First-principles data

With r²SCAN on r²SCAN+rVV10 geometries, we obtain for reacted butanal (turned into C5H11O (with CH3 from the slab, on Si)) on amorphous SiO2 with 2.1 OSiMe3 and 2.1 OH per nm² (coverage 0.69 per nm²) (remark: one small patch, and a learned potential made the glass; the surface is metastable, as it has a lower form; other products may be lower) an adsorption-induced vacuum level shift ΔE_vac (relative to the surface without adsorbate) of -0.03 eV.